According to r2SCAN meta-GGA, cobalt aluminide (P2_13) (remark: doubtful: the average over energy may be far from the value at the Fermi level itself, and can even change the other way) has a density of states N(E) averaged over approximately EF ± 0.4 eV of 0.766 states/eV per atom.

According to DFT (PBE), ordered MnCoAl0.5In1.5 (Fmmm) has a density of states N(E) averaged over approximately EF ± 0.4 eV of 0.972 states/eV per atom, a spin polarization around the Fermi energy of -43.55 % and a largest single-site spin moment (m_max) of 3.139 μ_B.

According to DFT (PBE), a substitutional Y impurity at the Sr site in NbO6Sr2Ti (I4/m) (doped with 12.5% yttrium) has a density of states N(E) averaged over approximately EF ± 0.4 eV of 0.256 states/eV per atom.

According to r2SCAN meta-GGA, a substitutional Al impurity at the Si site in C2NbSi (R3m) (doped with 14.3% aluminum) has a density of states N(E) averaged over approximately EF ± 0.4 eV of 0.357 states/eV per atom.

At the PW91 level, Al4P2S3 (P-6m2) (remark: doubtful) shows a density of states N(E) averaged over approximately EF ± 0.4 eV of 0.184 states/eV per atom.

At the LAK level, CSnZr2 MAX phase (P6_3/mmc) shows a density of states N(E) averaged over approximately EF ± 0.4 eV of 0.354 states/eV per atom.

According to r2SCAN meta-GGA, Ge3Ta5 (Fmmm) has a density of states N(E) averaged over approximately EF ± 0.4 eV of 0.349 states/eV per atom.

At the revTPSS level, Hf2Ti3N5 (I4/mmm) shows a density of states N(E) averaged over approximately EF ± 0.4 eV of 0.382 states/eV per atom.